Calculated properties

1. Ga$_7$Te$_{10}$ [R32], Cd$_{i}$: r2SCAN+rVV10, against HSE06's band edges position of the defect's donor level below E$_{CBM}$ 0.47 eV, deepest defect level measured from the nearest band edge 0.47 eV
2. Sm$_2$C$_2$Te [C2/c]: HSE06 (remark: 4f moments left out) magnetization M 0.00 μB/atom
3. Co$_4$Fe$_5$Ge(100) slab [C2/m]: RPBE ΔE_H (RPBE) -0.388 eV
4. Ga2SeS5 [P1]: HSE06 computed band gap E$_g$ 1.96 eV